Compound & Symmetry & Case & Theory & Remark & Result \\
\hline
Zr$_{2}$Si & No. 140 & off-center Cl on the Zr site & PBEsol & not checked against measurements & relative formation energy of Cl (most stable site = 0) under extreme Zr-rich conditions, at which a native defect forms at no energy cost 5.04 eV; relative formation energy of Cl (most stable site = 0) under extreme Si-rich conditions, at which a native defect forms at no energy cost 0.00 eV; formation energy above that of the most favorable Cl site, for chemical potentials at the middle of their allowed range 2.28 eV \\
Al$_{8}$Mo$_{3}$ & No. 12 & interstitial Cl atom, β = 101° & r2SCAN & not checked against measurements; may not be converged with the cell's size & relative formation energy of Cl (most stable site = 0) under extreme Al-rich conditions, at which a native defect forms at no energy cost 3.50 eV; relative formation energy of Cl (most stable site = 0) under extreme Mo-rich conditions, at which a native defect forms at no energy cost 2.02 eV; formation energy above that of the most favorable Cl site, for chemical potentials at the middle of their allowed range 2.11 eV \\
NbSi$_{2}$ & No. 180 & Cl on the Si site & RPBE & not checked against measurements & relative formation energy of Cl (most stable site = 0) under extreme Nb-rich conditions, at which a native defect forms at no energy cost 0.00 eV; relative formation energy of Cl (most stable site = 0) under extreme Si-rich conditions, at which a native defect forms at no energy cost 1.26 eV; formation energy above that of the most favorable Cl site, for chemical potentials at the middle of their allowed range 0.00 eV \\
Ni2Si & Pnma & Cl on Ni's site, the 4c Ni site whose nearest neighbor is Si at 2.29 Å & PBEsol & not checked against measurements & relative formation energy of Cl (most stable site = 0) under extreme Ni-rich conditions, at which a native defect forms at no energy cost 2.62 eV; relative formation energy of Cl (most stable site = 0) under extreme Si-rich conditions, at which a native defect forms at no energy cost 0.07 eV; formation energy above that of the most favorable Cl site, for chemical potentials at the middle of their allowed range 0.98 eV \\
W$_{5}$Si$_{3}$ & No. 140 & off-center Cl on the Si site, Wyckoff position 4a of Si & r2SCAN & not checked against measurements & relative formation energy of Cl (most stable site = 0) under extreme W-rich conditions, at which a native defect forms at no energy cost 0.52 eV; relative formation energy of Cl (most stable site = 0) under extreme Si-rich conditions, at which a native defect forms at no energy cost 2.27 eV; formation energy above that of the most favorable Cl site, for chemical potentials at the middle of their allowed range 1.34 eV \\
Os$_{2}$Al$_{3}$ & No. 139 & off-center Cl on the Os site & r2SCAN & not checked against measurements & relative formation energy of Cl (most stable site = 0) under extreme Os-rich conditions, at which a native defect forms at no energy cost 1.69 eV; relative formation energy of Cl (most stable site = 0) under extreme Al-rich conditions, at which a native defect forms at no energy cost 0.00 eV; formation energy above that of the most favorable Cl site, for chemical potentials at the middle of their allowed range 0.37 eV \\
Cu$_{3}$Al & No. 59 & interstitial Cl atom, with lattice parameters ordered a < b & RPBE & not checked against measurements; a host atom left its site as it relaxed; may not be converged with the cell's size & relative formation energy of Cl (most stable site = 0) under extreme Cu-rich conditions, at which a native defect forms at no energy cost 2.03 eV; relative formation energy of Cl (most stable site = 0) under extreme Al-rich conditions, at which a native defect forms at no energy cost 1.77 eV; formation energy above that of the most favorable Cl site, for chemical potentials at the middle of their allowed range 1.78 eV \\
Mo$_{3}$Si & No. 223 & Cl on the Si site & RPBE & not checked against measurements & relative formation energy of Cl (most stable site = 0) under extreme Mo-rich conditions, at which a native defect forms at no energy cost 0.00 eV; relative formation energy of Cl (most stable site = 0) under extreme Si-rich conditions, at which a native defect forms at no energy cost 2.32 eV; formation energy above that of the most favorable Cl site, for chemical potentials at the middle of their allowed range 0.59 eV \\
TiSi$_{2}$ & No. 63 & off-center Cl on the Ti site & r2SCAN & not checked against measurements & relative formation energy of Cl (most stable site = 0) under extreme Ti-rich conditions, at which a native defect forms at no energy cost 3.81 eV; relative formation energy of Cl (most stable site = 0) under extreme Si-rich conditions, at which a native defect forms at no energy cost 0.16 eV; formation energy above that of the most favorable Cl site, for chemical potentials at the middle of their allowed range 1.99 eV \\
HfSi$_{2}$ & No. 63 & Cl on the Si site, Si site, Wyckoff 4c, nearest neighbor Si, d$_{NN}$ = 2.58 Å & PBEsol & not checked against measurements & relative formation energy of Cl (most stable site = 0) under extreme Hf-rich conditions, at which a native defect forms at no energy cost 0.04 eV; relative formation energy of Cl (most stable site = 0) under extreme Si-rich conditions, at which a native defect forms at no energy cost 0.04 eV; formation energy above that of the most favorable Cl site, for chemical potentials at the middle of their allowed range 0.04 eV \\
Al3Ti & I4/mmm & Cl on Al's site, the 2b Al site, D022 structure & r2SCAN & not checked against measurements & relative formation energy of Cl (most stable site = 0) under extreme Al-rich conditions, at which a native defect forms at no energy cost 0.40 eV; relative formation energy of Cl (most stable site = 0) under extreme Ti-rich conditions, at which a native defect forms at no energy cost 0.00 eV; formation energy above that of the most favorable Cl site, for chemical potentials at the middle of their allowed range 0.00 eV \\
Mo5Si3 & I4/mcm & off-center Cl on Mo's site, the 16k Mo site & r2SCAN & not checked against measurements & relative formation energy of Cl (most stable site = 0) under extreme Mo-rich conditions, at which a native defect forms at no energy cost 1.26 eV; relative formation energy of Cl (most stable site = 0) under extreme Si-rich conditions, at which a native defect forms at no energy cost 0.06 eV; formation energy above that of the most favorable Cl site, for chemical potentials at the middle of their allowed range 0.06 eV \\
Al$_{2}$Ti & No. 65 & interstitial Cl atom, with lattice parameters ordered a < b & r2SCAN & not checked against measurements; a host atom left its site as it relaxed & relative formation energy of Cl (most stable site = 0) under extreme Al-rich conditions, at which a native defect forms at no energy cost 2.52 eV; relative formation energy of Cl (most stable site = 0) under extreme Ti-rich conditions, at which a native defect forms at no energy cost 1.55 eV; formation energy above that of the most favorable Cl site, for chemical potentials at the middle of their allowed range 1.75 eV \\
Ni$_{2}$Al$_{3}$ & No. 164 & off-center Cl on the Ni site & RPBE & not checked against measurements & relative formation energy of Cl (most stable site = 0) under extreme Ni-rich conditions, at which a native defect forms at no energy cost 0.00 eV; relative formation energy of Cl (most stable site = 0) under extreme Al-rich conditions, at which a native defect forms at no energy cost 0.00 eV; formation energy above that of the most favorable Cl site, for chemical potentials at the middle of their allowed range 0.00 eV \\
LaSi$_{2}$ & No. 141 & interstitial Cl atom & PBEsol & not checked against measurements & relative formation energy of Cl (most stable site = 0) under extreme La-rich conditions, at which a native defect forms at no energy cost 1.26 eV; relative formation energy of Cl (most stable site = 0) under extreme Si-rich conditions, at which a native defect forms at no energy cost 1.32 eV; formation energy above that of the most favorable Cl site, for chemical potentials at the middle of their allowed range 0.53 eV \\
Al$_{3}$Ta & No. 139 & off-center Cl on the Ta site, Al3Ti-type structure & PBEsol & not checked against measurements & relative formation energy of Cl (most stable site = 0) under extreme Al-rich conditions, at which a native defect forms at no energy cost 0.00 eV; relative formation energy of Cl (most stable site = 0) under extreme Ta-rich conditions, at which a native defect forms at no energy cost 0.31 eV; formation energy above that of the most favorable Cl site, for chemical potentials at the middle of their allowed range 0.00 eV \\
Pt$_{2}$Si & No. 139 & Cl on the Si site & RPBE & not checked against measurements & relative formation energy of Cl (most stable site = 0) under extreme Pt-rich conditions, at which a native defect forms at no energy cost 0.00 eV; relative formation energy of Cl (most stable site = 0) under extreme Si-rich conditions, at which a native defect forms at no energy cost 3.32 eV; formation energy above that of the most favorable Cl site, for chemical potentials at the middle of their allowed range 1.24 eV \\
OsAl & No. 221 & Cl on the Os site & RPBE & not checked against measurements & relative formation energy of Cl (most stable site = 0) under extreme Os-rich conditions, at which a native defect forms at no energy cost 0.00 eV; relative formation energy of Cl (most stable site = 0) under extreme Al-rich conditions, at which a native defect forms at no energy cost 0.00 eV; formation energy above that of the most favorable Cl site, for chemical potentials at the middle of their allowed range 0.00 eV \\
TaSi$_{2}$ & No. 180 & Cl on the Si site & RPBE & not checked against measurements & relative formation energy of Cl (most stable site = 0) under extreme Ta-rich conditions, at which a native defect forms at no energy cost 0.00 eV; relative formation energy of Cl (most stable site = 0) under extreme Si-rich conditions, at which a native defect forms at no energy cost 1.22 eV; formation energy above that of the most favorable Cl site, for chemical potentials at the middle of their allowed range 0.00 eV \\
CuAl2 & I4/mcm & off-center Cl on Al's site & r2SCAN & not checked against measurements & relative formation energy of Cl (most stable site = 0) under extreme Cu-rich conditions, at which a native defect forms at no energy cost 0.00 eV; relative formation energy of Cl (most stable site = 0) under extreme Al-rich conditions, at which a native defect forms at no energy cost 0.00 eV; formation energy above that of the most favorable Cl site, for chemical potentials at the middle of their allowed range 0.00 eV \\
Mo$_{3}$Al & No. 223 & Cl on the Al site & PBEsol & not checked against measurements & relative formation energy of Cl (most stable site = 0) under extreme Mo-rich conditions, at which a native defect forms at no energy cost 0.00 eV; relative formation energy of Cl (most stable site = 0) under extreme Al-rich conditions, at which a native defect forms at no energy cost 1.49 eV; formation energy above that of the most favorable Cl site, for chemical potentials at the middle of their allowed range 0.13 eV \\
Ni$_{5}$Al$_{3}$ & No. 65 & Cl on the Al site, the 4j Al site, with the a axis shorter than b & PBEsol & not checked against measurements & relative formation energy of Cl (most stable site = 0) under extreme Ni-rich conditions, at which a native defect forms at no energy cost 0.07 eV; relative formation energy of Cl (most stable site = 0) under extreme Al-rich conditions, at which a native defect forms at no energy cost 0.43 eV; formation energy above that of the most favorable Cl site, for chemical potentials at the middle of their allowed range 0.07 eV \\
MoSi$_{2}$ & No. 139 & Cl on the Si site & RPBE & not checked against measurements & relative formation energy of Cl (most stable site = 0) under extreme Mo-rich conditions, at which a native defect forms at no energy cost 0.00 eV; relative formation energy of Cl (most stable site = 0) under extreme Si-rich conditions, at which a native defect forms at no energy cost 2.19 eV; formation energy above that of the most favorable Cl site, for chemical potentials at the middle of their allowed range 0.00 eV \\
CuAl & No. 12 & off-center Cl on the Al site, 4i Wyckoff site of Al, closest atom Cu at a distance of 2.43 Å, unit cell with β = 125° & RPBE & not checked against measurements & relative formation energy of Cl (most stable site = 0) under extreme Cu-rich conditions, at which a native defect forms at no energy cost 0.00 eV; relative formation energy of Cl (most stable site = 0) under extreme Al-rich conditions, at which a native defect forms at no energy cost 0.65 eV; formation energy above that of the most favorable Cl site, for chemical potentials at the middle of their allowed range 0.26 eV \\
Ru2Al3 & I4/mmm & Cl on Al's site, the 4e Al site & PBEsol & not checked against measurements & relative formation energy of Cl (most stable site = 0) under extreme Ru-rich conditions, at which a native defect forms at no energy cost 0.00 eV; relative formation energy of Cl (most stable site = 0) under extreme Al-rich conditions, at which a native defect forms at no energy cost 0.15 eV; formation energy above that of the most favorable Cl site, for chemical potentials at the middle of their allowed range 0.00 eV \\
Ta$_{2}$Si & No. 140 & off-center Cl on the Ta site & r2SCAN & not checked against measurements & relative formation energy of Cl (most stable site = 0) under extreme Ta-rich conditions, at which a native defect forms at no energy cost 3.21 eV; relative formation energy of Cl (most stable site = 0) under extreme Si-rich conditions, at which a native defect forms at no energy cost 0.00 eV; formation energy above that of the most favorable Cl site, for chemical potentials at the middle of their allowed range 0.03 eV \\
Cu & No. 225 & interstitial Cl atom & RPBE & not checked against measurements; may not be converged with the cell's size & relative formation energy of Cl (most stable site = 0) 2.13 eV \\
Al3Lu & Pm-3m & interstitial Cl & r2SCAN & not checked against measurements; a host atom left its site as it relaxed; may not be converged with the cell's size & relative formation energy of Cl (most stable site = 0) under extreme Al-rich conditions, at which a native defect forms at no energy cost 1.38 eV; relative formation energy of Cl (most stable site = 0) under extreme Lu-rich conditions, at which a native defect forms at no energy cost 1.79 eV; formation energy above that of the most favorable Cl site, for chemical potentials at the middle of their allowed range 1.29 eV \\
AuAl & No. 11 & off-center Cl on the Au site, Au site at Wyckoff position 2e, nearest neighbor is Al at 2.61 Å, cell angle β = 92° & RPBE & not checked against measurements & relative formation energy of Cl (most stable site = 0) under extreme Au-rich conditions, at which a native defect forms at no energy cost 0.00 eV; relative formation energy of Cl (most stable site = 0) under extreme Al-rich conditions, at which a native defect forms at no energy cost 0.00 eV; formation energy above that of the most favorable Cl site, for chemical potentials at the middle of their allowed range 0.00 eV \\
PdSi & No. 62 & Cl on the Si site & RPBE & not checked against measurements & relative formation energy of Cl (most stable site = 0) under extreme Pd-rich conditions, at which a native defect forms at no energy cost 0.00 eV; relative formation energy of Cl (most stable site = 0) under extreme Si-rich conditions, at which a native defect forms at no energy cost 0.30 eV; formation energy above that of the most favorable Cl site, for chemical potentials at the middle of their allowed range 0.00 eV \\
Ni$_{3}$Si & No. 221 & off-center Cl on the Ni site & RPBE & not checked against measurements & relative formation energy of Cl (most stable site = 0) under extreme Ni-rich conditions, at which a native defect forms at no energy cost 1.70 eV; relative formation energy of Cl (most stable site = 0) under extreme Si-rich conditions, at which a native defect forms at no energy cost 0.00 eV; formation energy above that of the most favorable Cl site, for chemical potentials at the middle of their allowed range 0.62 eV \\
Al$_{3}$V & No. 139 & off-center Cl on the V site, Al3Ti-type structure & r2SCAN & not checked against measurements & relative formation energy of Cl (most stable site = 0) under extreme Al-rich conditions, at which a native defect forms at no energy cost 0.00 eV; relative formation energy of Cl (most stable site = 0) under extreme V-rich conditions, at which a native defect forms at no energy cost 0.85 eV; formation energy above that of the most favorable Cl site, for chemical potentials at the middle of their allowed range 0.00 eV \\